DFT results

Formula & Symmetry & Case & Method & Remark & Formation enthalpy [eV] \\
\hline
GaIS & Pmn2$_1$ & Va$_\text{S}^{0}$ center, 36-site supercell, all Δμ = 0 relative to the elemental phases & MACE-MPA-0+D3(BJ) (machine-learned potential) & - & 2.40 \\
MoS$_8$Ti$_2$W & Pmm2 & Va$_\text{S}^{0}$ center (next to 2 Ti and 1 W), 24-site supercell, all Δμ = 0 relative to the elemental phases & PET-MAD-S 1.6 (machine-learned potential) & doubtful: it includes the strain energy of another functional's geometry & 2.30 \\
WPtAl & I-4m2 & neutral Al vacancy (next to 4 Al, 4 Pt and 4 W), 24-atom cell, from the pure elements & DFT-HSE06 & doubtful: it includes the strain energy of another functional's geometry & 2.93 \\
Ag$_2$AlCu & P2/m & Va$_\text{Cu}^{0}$ center, 32-site supercell, all Δμ = 0 relative to the elemental phases & DFT-r2SCAN & - & 0.59 \\